First-principles data

At the PBEsol level, the (10-10) surface of VMoSi (P-62m) (23.0 Å film) shows a theoretical band gap of 0.0 eV.